Computed values

| compound | system | theory | remark | energy referenced to oxygen adsorbed on the surface [eV] |
|---|---|---|---|---|
| interstitial O in the subsurface region of the Si-terminated MnP-type RhSi(011) surface | b < a < c setting, least strongly bound O of an adlayer of 10.1 nm⁻² (8/cell), others kept on the surface, lowest-energy subsurface site ≤ 2.15 Å deep | RPBE on rescaled rev-vdW-DF2 geometries | the same calculation in rev-vdW-DF2 missed its lab check on pure metals; the layer reconstructs the surface, and other reconstructions may be lower; a whole plane shifted sideways, so it may depend on the slab's size; metastable, as a structure with a displaced host atom lies lower; reference state: metastable, as a structure with a displaced host atom lies over 1 eV lower | 0.55 |